Computed values

interstitial O near the interface of HfO2/SiO2 on Si(001), 0.1 Å into the amorphous SiO2 from interface 2, the first interface of SiO2 with HfO2, bonded to 1 Hf + 1 O + 1 Si at charge 0, bonded to 1 Hf + 1 Si at charge -2, Fermi level at the VBM of Si, against O2 molecules / hybrid DFT (HSE06) (remark: one site in one model; its depth differs with its charge; not checked against measurements) / formation energy (charge -1): 0.63 eV
interstitial H near the interface of GeO2 on Ge(110), 0.9 Å into the amorphous GeO2 from interface 2, bonded to 1 O at charge +1, bonded to 1 O at charge -1, Fermi level at the VBM of Ge, against H2 molecules / DFT (r2SCAN) (remark: one site in one model; includes a wider rearrangement of the stack; the H stays a proton, with its electrons on the stack's own atoms; not checked against measurements) / formation energy (charge -1): 0.78 eV
missing Ga atom near the Al2O3/Ga-terminated GaAs(001) interface, 6.1 Å into the GaAs from interface 1, the upper cation-terminated (001) face of GaAs against Al2O3, at a site bonded to 4 As, Fermi level at the VBM of GaAs, against α-Ga / DFT (r2SCAN) (remark: one site in one model; the defect moves or rebonds away from this site; not checked against measurements) / formation energy (charge 0): 3.92 eV
incoming H atom adsorbed on Mo(110) with 5.3 I per nm² already on the surface, 1.12 nm² surface supercell / RPBE//rev-vdW-DF2 (remark: the same calculation in rev-vdW-DF2 missed its lab check on clean surfaces) / formation energy (against H2(g)): -0.47 eV / change in adsorption energy from the clean surface (positive if weaker): 0.11 eV
interstitial Ga near the a-SiO2/a-InGaZnO4 interface (model 2), 0.5 Å into the amorphous InGaZnO4 from interface 2, bonded to 5 O at charge +3, bonded to 1 In + 3 O at charge +1, Fermi level at the VBM of amorphous InGaZnO4, against α-Ga / hybrid DFT (HSE06) (remark: one site in one model; includes a wider rearrangement of the stack; the defect moves or rebonds away from this site; its depth differs with its charge; a hybrid's energy for a metal is a doubtful reference; not checked against measurements) / formation energy (charge +3): -8.25 eV
CH2CH2OH adsorbed on Rh(111) precovered with 9.9 F per nm², 1.01 nm² cell / rev-vdW-DF2 (remark: this method missed its lab check on clean surfaces) / formation energy (against CH4(g), H2O(g) and H2(g)): 0.85 eV / change in adsorption energy from the clean surface (positive if weaker): -0.55 eV
SiFI2 adsorbed on the Si-terminated Mo5Si3(110) surface / rev-vdW-DF2 (remark: this method missed its lab check) / formation energy (against HF(g), SiH4(g), HI(g) and H2(g)): -4.09 eV
CH3N(CH)CH2 adsorbed on the Al-terminated NiAl(100) surface / rev-vdW-DF2 (remark: this method missed its lab check) / formation energy (against CH4(g), NH3(g) and H2(g)): 1.59 eV
CH2CHCH2 adsorbed on Si-terminated PtSi(011) (axes b < a < c) precovered with 12.7 Pt per nm², 1.58 nm² cell / rev-vdW-DF2 (remark: this method missed its lab check on clean surfaces; the surface itself rearranges; the layer rearranges into a lower form than its reference; the layer has a lower arrangement that the search missed; the layer is metastable) / formation energy (against CH4(g) and H2(g)): 1.84 eV
near-interface In_Al in an a-Al2O3/a-InGa3Zn2O8 stack, 5.2 Å into the amorphous Al2O3 from interface 1, at a site bonded to 6 O, Fermi level at the VBM of amorphous InGa3Zn2O8, against tetragonal In and fcc Al / hybrid DFT (HSE06) (remark: one site in one model; a hybrid's energy for a metal is a doubtful reference; not checked against measurements) / formation energy (charge 0): 4.91 eV
O vacancy in amorphous In-Ga-Sn-Zn oxide (In:Ga:Sn:Zn = 2:1:1:2), mean over 3 sites with 2 In + 1 Ga + 1 Zn around the O site, Fermi level at the conduction band minimum, against ½O2 / hybrid DFT (HSE06) (remark: a learned potential made the glass; not checked against measurements; some of its traps are shallow in r2SCAN, and may ionise in a larger cell) / formation energy (charge 0): 3.66 eV
OH on NiSi2(111) with Si termination and an O precoverage of 10.4 per nm², 1.15 nm² surface supercell / RPBE//rev-vdW-DF2 (remark: the same calculation in rev-vdW-DF2 missed its lab check on clean surfaces; the surface itself rearranges; the layer rearranges into a lower form than its reference; may include a further rebuilding of the surface) / formation energy (against H2O(g) and H2(g)): -0.88 eV / change in adsorption energy from the clean surface (positive if weaker): -0.02 eV
Cp adsorbed on Al/Cu-terminated η2-CuAl(001) (axes b < c < a) / optB88-vdW//rev-vdW-DF2 (remark: the same calculation in rev-vdW-DF2 missed its lab check) / formation energy (against CH4(g) and H2(g)): 4.68 eV
adsorbed SiH3SiH2SiH2 on the Ni-terminated δ-phase Ni2Si(100) slab (lattice parameters b < a < c) with a preadsorbed CO coverage of 5.7 nm⁻², 1.05 nm² surface supercell / r²SCAN+rVV10//rev-vdW-DF2 (remark: the same calculation in rev-vdW-DF2 missed its lab check on clean surfaces; the layer rearranges into a higher form than its reference, and a lower one may exist) / formation energy (against SiH4(g) and H2(g)): -1.67 eV
O_i in the interfacial region of Si4O5N2 on Si(001), 5.4 Å into the Si from interface 1, bonded to 2 Si at charge 0, Fermi level at the VBM of Si, against O2 molecules / DFT (r2SCAN) (remark: one site in one model; not checked against measurements) / formation energy (charge 0): -3.08 eV
H_i in the interfacial region of Si3N4 on Si(111), in a-Si3N4, 0.6 Å from interface 1, bonded to 1 N when q = +1 and to 1 Si when q = -1, E_F − E_VBM(Si) = 0, H2 molecular reference / hybrid DFT (HSE06) (remark: one site in one model; not checked against measurements) / formation energy (charge +1): -0.42 eV / formation energy (charge -1): 1.82 eV
atomic Si adsorbed on Co/Si-terminated CoSi2(110) / rev-vdW-DF2 (remark: this method missed its lab check) / formation energy (against SiH4(g) and H2(g)): -0.22 eV
V_O near the interface of orthorhombic HfO2 with its (100) face on amorphous SiO2, 5.8 Å into the orthorhombic HfO2 from interface 1, at a site bonded to 3 Hf, Fermi level at the VBM of orthorhombic HfO2, against O2 molecules / hybrid DFT (HSE06) (remark: one site in one model; not checked against measurements) / formation energy (charge +2): -1.19 eV / formation energy (charge +1): 2.48 eV / formation energy (charge 0): 6.58 eV / formation energy (charge -1): 11.90 eV / formation energy (charge -2): 17.23 eV
CH3CCHC(CH2)O adsorbed on Al/Cu-terminated θ-CuAl2 (101) slab / RPBE//rev-vdW-DF2 (remark: the same calculation in rev-vdW-DF2 missed its lab check) / formation energy (against CH4(g), H2O(g) and H2(g)): 6.39 eV
O_i in the interfacial region of Al2O3 on Si(001), 0.5 Å into the amorphous Al2O3 from interface 2, the lower (001) face of Si against Al2O3, bonded to 2 Si at charge 0, bonded to 3 Al at charge -2, Fermi level at the VBM of Si, against O2 molecules / DFT (r2SCAN) (remark: one site in one model; not converged with the cell's size; not checked against measurements) / formation energy (charge 0): -2.38 eV
near-interfacial silicon vacancy in a SiO2/Si0.5Ge0.5 heterostructure ((001) orientation, Si0.5Ge0.5 strained in plane to match silicon), 4.9 Å into Si0.5Ge0.5 from interface 1, site bonded to 2 Ge + 2 Si, E_F at the Si0.5Ge0.5 VBM, against Si / DFT (r2SCAN) (remark: one site in one model; the defect moves or rebonds away from this site; not checked against measurements) / formation energy (charge -3): 3.99 eV
near-interface oxygen vacancy in a-HfO2/a-In2O3, at a depth of 2.0 Å in amorphous HfO2 from interface 1, with 3 Hf and 1 In nearest neighbors, E_F = E_VBM of a-In2O3, relative to molecular O2 / hybrid DFT (HSE06) (remark: one site in one model; a lower state of another sort isn't counted; not converged with the cell's size; a lower structure may be missing; not checked against measurements) / formation energy (charge +2): -1.85 eV
SiH3 on Si-terminated Mo3Si(110) with 14.8 preadsorbed Si atoms per nm², 1.35 nm² surface supercell / RPBE//rev-vdW-DF2 (remark: the same calculation in rev-vdW-DF2 missed its lab check on clean surfaces; the surface itself rearranges; the layer has a lower arrangement that the search missed) / formation energy (against SiH4(g) and H2(g)): -0.05 eV / change in adsorption energy from the clean surface (positive if weaker): 0.62 eV
hydrogen interstitial defect in a-In-Sn-O, In/Sn = 1/1, averaged over sites, E_F = CBM, ½H2 reference / DD-PBE0 (remark: a learned potential made the glass; not checked against measurements; some of its traps are shallow in r2SCAN, and may ionise in a larger cell) / formation energy (charge -1): 0.27 eV
H interstitial near the a-SiO2/β-Ga2O3(010) interface, 5.3 Å into the β-Ga2O3 from interface 2, bonded to 1 O at charge +1, bonded to 1 O at charge -1, Fermi level at the VBM of β-Ga2O3, against H2 molecules / DFT (r2SCAN) (remark: one site in one model; the H stays a proton, with its electrons on the stack's own atoms; not checked against measurements) / formation energy (charge -1): 4.46 eV
CF on Ru(0001) with 3.9 preadsorbed CN per nm², 1.02 nm² surface supercell / rev-vdW-DF2 (remark: this method missed its lab check on clean surfaces) / formation energy (against CH4(g), HF(g) and H2(g)): 1.32 eV / change in adsorption energy from the clean surface (positive if weaker): 0.28 eV
Zr(CH3)Cp2 adsorbed on Al-terminated D023-ZrAl3(110) / RPBE//rev-vdW-DF2 (remark: the same calculation in rev-vdW-DF2 missed its lab check) / formation energy (against Zr(s), CH4(g) and H2(g)): 11.79 eV
atomic H adsorbed on Al/Rh-terminated RhAl(110) precovered with 3.0 N(CH3)2 per nm², 1.01 nm² cell / rev-vdW-DF2 (remark: this method missed its lab check on clean surfaces) / formation energy (against H2(g)): -0.49 eV / change in adsorption energy from the clean surface (positive if weaker): 0.01 eV
interstitial oxygen in amorphous indium gallium zinc oxide (In:Ga:Zn = 4:2:3), where, in charge state 0, a peroxide bond joins an O lying 1.91 Å from Zn and 2.18 Å from In to an O lying 2.22, 2.28 and 2.31 Å from three In atoms, E_F at the conduction band bottom, referenced to half the energy of O2 / hybrid DFT (HSE06) (remark: a learned potential made the glass; not checked against measurements, and a related check on crystals missed; a single hole may be bound too weakly; one site in one model; a lower form of another sort isn't counted) / formation energy (charge -1): 0.29 eV
Ir(CH2CHCHCH2)Cp adsorbed on Ir(111) precovered with 7.4 O per nm², 1.61 nm² surface supercell / r²SCAN+rVV10//rev-vdW-DF2 (remark: the same calculation in rev-vdW-DF2 missed its lab check on clean surfaces) / formation energy (against Ir(CH2CHCHCH2)Cp(g)): -1.49 eV / change in adsorption energy from the clean surface (positive if weaker): -0.15 eV
atomic O on Al–Co-terminated CoAl(110) in the presence of 6.6 preadsorbed O per nm², 0.91 nm² surface supercell / r²SCAN+rVV10//rev-vdW-DF2 (remark: the same calculation in rev-vdW-DF2 missed its lab check on clean surfaces; the energy of spin polarization is rev-vdW-DF2's; the slab's lower magnetic state isn't used) / formation energy (against H2O(g) and H2(g)): -1.12 eV / change in adsorption energy from the clean surface (positive if weaker): -0.29 eV
interstitial oxygen near the 4H-SiC(11-20)/SiO2 interface, 1.7 Å into the 4H-SiC from interface 2, bonded to 3 Si at charge +2, bonded to 1 C + 1 Si at charge -2, Fermi level at the VBM of 4H-SiC, against O2 molecules / DFT (r2SCAN) (remark: one site in one model; includes a wider rearrangement of the stack; the defect moves or rebonds away from this site; not checked against measurements) / formation energy (charge +1): -1.64 eV